DFT results

r2SCAN gives a Ge-for-Al substitution in TiMo$_{5}$Al$_{2}$ [P$\bar{4}$m2] (1 out of 8) a substitutional energy of -0.16 eV.